Simulation summary

compound, system, method, remark, "transition-state energy relative to that on the clean surface, both referenced to the gas phase [eV]"
decomposition of surface-bound IrH(CO)4 to surface-bound Ir(CO)4 and H on Ir(111) with 7.8 coadsorbed O atoms per nm², in-plane cell area 1.03 nm², RPBE//rev-vdW-DF2, "the layer rearranges into a higher form than its reference, and a lower one may exist; the clean surface's value is doubtful", 2.46
adsorbed HCHO → adsorbed CH2 + adsorbed O on Ru(0001) bearing 3.1 Me-amd ligands per nm², "1.59 nm² cell, Me-amd: N,N'-dimethylacetamidinate", RPBE//rev-vdW-DF2, the clean surface's cell may differ in width, 0.78
the reaction SiH4* → SiH3* + H* on Mo(321) precovered with 7.2 Cl per nm², 1.11 nm² cell, optB88-vdW//rev-vdW-DF2, the same calculation in rev-vdW-DF2 missed its lab check on clean surfaces' barriers; the clean surface's value is doubtful, 1.32
reaction Rh(acac)(cod)* → Rh(cod)* + acac* on Rh(211) precovered with 11.2 B per nm², "1.78 nm² cell, acac: acetylacetonate, cod: 1,5-cyclooctadiene", RPBE//rev-vdW-DF2, the clean surface was searched harder than the layer; it binds differently on the clean surface, 0.28
reaction NiCp(NO)* → Ni(NO)* + (Cp)* on Ni-terminated δ-Ni2Si(100) (axes b < a < c) precovered with 5.7 CH3 per nm², in-plane cell area 1.05 nm², RPBE//rev-vdW-DF2, "the layer rearranges into a higher form than its reference, and a lower one may exist; the clean surface was searched harder than the layer; it binds differently on the clean surface", 2.27
reaction SiH3Cl* → SiH2Cl* + H* on Si-terminated tetragonal MoSi2(112) precovered with 3.6 (Cp) per nm², in-plane cell area 1.65 nm², optB88-vdW//rev-vdW-DF2, "the same calculation in rev-vdW-DF2 missed its lab check on clean surfaces' barriers; the layer rearranges into a higher form than its reference, and a lower one may exist; the search may have missed a lower arrangement of the layer; the clean surface's cell may differ in width; it binds differently on the clean surface", 0.55
the reaction Ti(N(CH3)2)3(Cp)* → Ti(N(CH3)2)2(Cp)* + N(CH3)2* on Si-terminated C54-TiSi2(111) precovered with 2.8 (Cp) per nm², 1.82 nm² cell, r2SCAN+rVV10//rev-vdW-DF2, the same calculation in rev-vdW-DF2 missed its lab check on clean surfaces' barriers; it binds differently on the clean surface, 1.15
Cl loss from SiHCl3* to give SiHCl2* and Cl* on the Si-terminated (112) facet of tetragonal-phase WSi2 already carrying 14.5 F adatoms per nm², in-plane cell area 1.24 nm², RPBE//rev-vdW-DF2, "the layer has a lower arrangement that the search missed; the surface itself rearranges; counts from the reactant's rearranged layer; the top may be too high, as its layer is in a higher form than the reactant's; may include a further rebuilding of the surface; only an estimate, as no saddle converged; it binds differently on the clean surface", 2.00
reaction Ru(chd)(CO)3* → Ru(chd)(CO)2* + CO* on Al-terminated RuAl(100) precovered with 14.9 Al per nm², "1.61 nm² cell, chd: 1,3-cyclohexadiene", r2SCAN+rVV10//rev-vdW-DF2, the same calculation in rev-vdW-DF2 missed its lab check on clean surfaces' barriers; the saddle has no imaginary mode on a rigid slab; the layer is metastable; it binds differently on the clean surface; the top lies below the separated reactants or products, -0.48